Compound & Case & Theory & Remark & Result \\
\hline
aqueous cleavage of the Zn-O bond of Zn(OH)(H2O)2-OZn(OH)(H2O)2 (a cluster model of an oxide of In, Ga, Zn or Sn, such as IGZO or ITO) by HF2⁻ with NH4⁺ & 3 additional explicit water molecules, 1 M preassociated etchant, incoming ligand binds to the metal first & ωB97M-V/SMD//B3LYP-D4 & this method missed its lab check; includes the metal's uptake of water; the metal may hold too few waters; forms with a further bridge, which can be much lower, were left out & ΔG(separated reactants → reactant complex) at 25 °C -30.3 kJ/mol; ΔG of TS1 for Zn-F bond formation at 25 °C with respect to the separate reactants -17.0 kJ/mol; free energy at 25 °C of the intermediate with the bond unbroken and a new non-aqua ligand on the metal centre, relative to the isolated reactants -40.9 kJ/mol; Gibbs free energy change ΔG on going from the separated reactants to the second TS (Zn–O scission) at 25 °C -4.3 kJ/mol; ΔG$_{PC}$ relative to isolated reactants (T = 25 °C) -19.6 kJ/mol \\
water attack on cluster-modeled Sc$_2$O$_3$ (ScF$_2$(H$_2$O)-OSc(OH)$_2$(H$_2$O)) with Sc-O bond rupture in aqueous solution & hydrolysis in pure water, 3 additional explicit water molecules & r2SCAN-D4/SMD//B3LYP-D4 & this method missed its lab check; includes the metal's uptake of water; the metal may hold too few waters; forms with a further bridge, which can be much lower, were left out & ΔG(separated reactants → reactant complex) at 25 °C -80.9 kJ/mol; Gibbs energy of the activated complex for scandium–oxygen bond rupture minus that of the isolated reactants at 25 °C -31.5 kJ/mol; ΔG$_{PC}$ relative to isolated reactants (T = 25 °C) -49.3 kJ/mol \\
aqueous SiH$_3$-F + OH⁻ reaction (Si-F bond broken) & extra explicit waters: 3, etchant: 1 M, mechanism: associative & PBE0-D3(BJ)/SMD//B3LYP-D4 & this method missed its lab check & ΔG(separated reactants → reactant complex) at 25 °C 31.4 kJ/mol; ΔG(INT) vs. separated reactants (adduct, 25 °C) -19.3 kJ/mol; Gibbs free energy change ΔG on going from the separated reactants to the second TS (Si–F scission) at 25 °C -5.4 kJ/mol; ΔG$_{PC}$ relative to isolated reactants (T = 25 °C) -33.2 kJ/mol \\
the aqueous cleavage of the P-O bond of [PH(O)(OH)-OPH(O)2]⁻ by water & 3 further explicit waters, in pure water, direct path with no adduct & r2SCAN-D4/SMD//B3LYP-D4 & this method missed its lab check & ΔG(separated reactants → reactant complex) at 25 °C -18.2 kJ/mol; Gibbs energy of the transition state relative to the separated reactants (P-O forms, P-O breaks and H transfer, 25 °C) 80.9 kJ/mol; ΔG$_{PC}$ relative to isolated reactants (T = 25 °C) -43.7 kJ/mol \\
aqueous oxidation of the Ge-Si bond of GeH2(SiH3)-SiH3 (a cluster model of SiGe) by peracetic acid with HF & one-step oxidation mechanism, with 3 additional explicit waters, etchant as a preformed complex at 1 M & PBE0-D3(BJ)/SMD//B3LYP-D4 & this method missed its lab check & ΔG(separated reactants → reactant complex) at 25 °C 19.3 kJ/mol; Gibbs energy of the transition state relative to the separated reactants (Ge-O forms, Si-O forms, Ge-Si breaks, O-O breaks and 2 H transfers, 25 °C) 97.4 kJ/mol; ΔG$_{PC}$ relative to isolated reactants (T = 25 °C) -386.8 kJ/mol \\
water attack on cluster-modeled SiGe (Ge(SiH$_3$)(OH)$_2$-SiH$_3$) with Ge-Si bond rupture in aqueous solution & associative mechanism, in pure water, 3 extra water molecules treated explicitly & ωB97M-V/SMD//B3LYP-D4 & this method missed its lab check & ΔG(separated reactants → reactant complex) at 25 °C 9.4 kJ/mol; ΔG of the first intermediate (adduct) vs. separated reactants at 25 °C 103.1 kJ/mol; Gibbs free energy change ΔG on going from the separated reactants to the second TS (Ge–Si scission) at 25 °C 159.4 kJ/mol; second-intermediate free energy referenced to the free reactants (bond broken, entering group bonded to the centre, 25 °C) 151.9 kJ/mol; ΔG$_{PC}$ relative to isolated reactants (T = 25 °C) -13.6 kJ/mol \\
the aqueous cleavage of the Ge-Si bond of GeH2(SiH3)-SiH3 (a cluster model of SiGe) by OH⁻ with N(CH3)4⁺ & 3 further explicit waters, etchant at 1 mol/L, its parts already together, direct path with no adduct & r2SCAN-D4/SMD//B3LYP-D4 & this method missed its lab check & ΔG(separated reactants → reactant complex) at 25 °C 26.7 kJ/mol; Gibbs free energy change from the separated reactants to the bond-cleaved intermediate bearing a new group on the central atom at 25 °C 107.3 kJ/mol; Gibbs free energy of the second transition state (H transfer) relative to the separated reactants at 25 °C 105.9 kJ/mol; ΔG$_{PC}$ relative to isolated reactants (T = 25 °C) 21.0 kJ/mol \\
the aqueous cleavage of the Si-N bond of Si(NH2)2F-NHSiH3 (a cluster model of silicon nitride) by OH⁻ & 1 further explicit water, etchant at 1 mol/L, associative path & DLPNO-CCSD(T)/CBS//B3LYP-D4 plus ωB97M-V/SMD solvation & this method missed its lab check; with so few waters the separated reactants lie too high, so the etchant seems too reactive & ΔG(separated reactants → reactant complex) at 25 °C 19.5 kJ/mol; ΔG of TS1 for Si-O bond formation at 25 °C with respect to the separate reactants 43.0 kJ/mol; ΔG of the first intermediate (adduct) vs. separated reactants at 25 °C -24.2 kJ/mol; ΔG of the second intermediate vs. separated reactants (adduct, 25 °C) 19.2 kJ/mol; ΔG$_{PC}$ relative to isolated reactants (T = 25 °C) -39.9 kJ/mol \\
reaction in which HO$_2$⁻ in water oxidizes the silicon–silicon bond of the Si model cluster SiH(OH)$_2$-SiH$_3$ & with 3 extra water molecules treated explicitly, 1 mol L⁻¹ etchant, oxidation via a multistep mechanism & LC-ωPBE-D3(BJ)/SMD//B3LYP-D4 & this method missed its lab check & ΔG(separated reactants → reactant complex) at 25 °C -12.5 kJ/mol; ΔG of TS1 for Si-O bond formation at 25 °C with respect to the separate reactants 20.5 kJ/mol; ΔG(INT) vs. separated reactants (adduct, 25 °C) 4.1 kJ/mol; Gibbs free energy of TS2 (Si–O formation, Si–Si and O–O cleavage, H transfer) relative to the separated reactants at 25 °C 38.6 kJ/mol; ΔG$_{PC}$ relative to isolated reactants (T = 25 °C) -543.4 kJ/mol \\
NH$_3$-assisted hydrolysis of the Si–N bond in the silicon nitride cluster model Si(NHSiH$_3$)$_2$F-NHSiH$_3$ in aqueous solution & extra explicit waters: 3, etchant: 1 M, mechanism: associative & PBE0-D3(BJ)/SMD//B3LYP-D4 & this method missed its lab check & ΔG(separated reactants → reactant complex) at 25 °C 26.1 kJ/mol; free energy of TS1 (Si–O formation with H transfer) relative to the isolated reactants at 25 °C 52.8 kJ/mol; ΔG of the first intermediate (adduct) vs. separated reactants at 25 °C 20.3 kJ/mol; Gibbs free energy of the second transition state (H transfer) relative to the separated reactants at 25 °C 34.3 kJ/mol; ΔG of the second intermediate vs. separated reactants (adduct, 25 °C) 19.1 kJ/mol; relative Gibbs energy of TS3 (Si-N scission, 25 °C, separated reactants = 0) 19.7 kJ/mol \\
the aqueous cleavage of the Zn-O bond of Zn(OH)(H2O)2-OSn(OH)3 (a cluster model of an oxide of In, Ga, Zn or Sn, such as IGZO or ITO) by F⁻ & 3 further explicit waters, etchant at 1 mol/L, a path on which the metal first binds the new group & ωB97M-V/C-PCM//B3LYP-D4 & this method missed its lab check; includes the metal's uptake of water; the metal may hold too few waters; forms with a further bridge, which can be much lower, were left out & ΔG(separated reactants → reactant complex) at 25 °C -86.0 kJ/mol; ΔG of TS1 for Zn-F bond formation at 25 °C with respect to the separate reactants -56.9 kJ/mol; free energy at 25 °C of the intermediate with the bond unbroken and a new non-aqua ligand on the metal centre, relative to the isolated reactants -120.6 kJ/mol; Gibbs free energy change ΔG on going from the separated reactants to the second TS (Zn–O scission) at 25 °C -78.7 kJ/mol; ΔG$_{PC}$ relative to isolated reactants (T = 25 °C) -92.2 kJ/mol \\
Si-O bond breaking by H2O, with assistance from H$_3$PO$_4$, in the water-solvated Si(OH)$_2$F-OSiH$_3$ cluster model of SiO$_2$ & extra explicit waters: 3, etchant: 1 M, mechanism: associative & ωB97M-V/C-PCM//B3LYP-D4 & this method missed its lab check & ΔG(separated reactants → reactant complex) at 25 °C 39.6 kJ/mol; ΔG of TS1 for Si-O bond formation at 25 °C with respect to the separate reactants 49.3 kJ/mol; ΔG of the first intermediate (adduct) vs. separated reactants at 25 °C 57.4 kJ/mol; Gibbs free energy of the second transition state (H transfer) relative to the separated reactants at 25 °C 51.0 kJ/mol; ΔG of the second intermediate vs. separated reactants (adduct, 25 °C) 57.9 kJ/mol; G(TS3, H transfer) − G(isolated reactants) at 25 °C 62.4 kJ/mol \\